formula	system	method	remark	result
the aqueous equilibrium [Fe(C2O4)(H2O)4] + C2O4²⁻ ⇌ [Fe(C2O4)2(H2O)2]²⁻ + 2 H2O	ligand, in any protonation state: oxalate	PBE0-D3(BJ)/SMD//B3LYP-D4 with 12 explicit outer waters	the same calculation in ωB97M-V/SMD missed its lab check; the method's mean absolute error on like measurements is 3.3 log units	log10 of the binding constant at 25 °C 4.0
aqueous equilibrium [Ce(H2O)8]³⁺ + C8H4O4²⁻ ⇌ [Ce(C8H4O4)(H2O)8]⁺	ligand, in any protonation state: phthalate	PBE0-D3(BJ)/SMD//B3LYP-D4 with 12 explicit outer waters	the same calculation in ωB97M-V/SMD missed its lab check; the method's mean absolute error on like measurements is 3.3 log units	log10 of the binding constant at 25 °C 6.1
ligand-exchange equilibrium [Sn(NH2OH)(H2O)4]²⁺ + NH2OH ⇌ [Sn(NH2OH)2(H2O)2]²⁺ + 2 H2O in water	ligand, in any protonation state: hydroxylamine	r2SCAN-D4/SMD//B3LYP-D4 with 12 explicit outer waters	the same calculation in ωB97M-V/SMD missed its lab check; the method's mean absolute error on like measurements is 2.9 log units	log10 of the binding constant at 25 °C 5.7
the aqueous equilibrium [Cu(C6H5N3)(H2O)2]⁺ + C6H5N3 ⇌ [Cu(C6H5N3)2(H2O)2]⁺	ligand, in any protonation state: benzotriazole	r2SCAN-D4/SMD//B3LYP-D4 with 12 explicit outer waters	the same calculation in ωB97M-V/SMD missed its lab check; the method's mean absolute error on like measurements is 2.9 log units	log10 of the binding constant at 25 °C 4.5
[Co(H2O)6]³⁺(aq) + C10H12N2O8⁴⁻(aq) ⇌ [Co(C10H12N2O8)]⁻(aq) + 6 H2O	ligand, in any protonation state: ethylenediaminetetraacetate	PBE0-D3(BJ)/SMD//B3LYP-D4 with 12 explicit outer waters	the same calculation in ωB97M-V/SMD missed its lab check; the method's mean absolute error on like measurements is 3.3 log units	log10 of the binding constant at 25 °C 57.6
ligand exchange reaction [Mo(H2O)6]³⁺ + C2H3O2⁻ → [Mo(C2H3O2)(H2O)5]²⁺ + H2O in water	ligand, in any protonation state: acetate	LC-ωPBE-D3(BJ)/SMD//B3LYP-D4 with no outer waters	the same calculation in ωB97M-V/SMD missed its lab check; the method's mean absolute error on like measurements is 10.4 log units	log10 of the binding constant at 25 °C 13.6
solution equilibrium [Ir(H2O)6]^3+ + C2H7NO <=> [Ir(C2H7NO)(H2O)4]^3+ + 2 H2O with water as the solvent	ligand, in any protonation state: ethanolamine	PBE0-D3(BJ)/SMD//B3LYP-D4 with no outer waters	the same calculation in ωB97M-V/SMD missed its lab check; the method's mean absolute error on like measurements is 10.0 log units	log10 of the binding constant at 25 °C 19.5
[Mn(C3H4N2)(H2O)5]²⁺(aq) + C3H4N2(aq) ⇌ [Mn(C3H4N2)2(H2O)4]²⁺(aq) + H2O	ligand, in any protonation state: pyrazole	ωB97M-V/SMD//B3LYP-D4 with 12 explicit outer waters	this method missed its lab check; the method's mean absolute error on like measurements is 2.5 log units	log10 of the binding constant at 25 °C 0.3; standard Gibbs energy of reaction at 25 °C -1.5 kJ/mol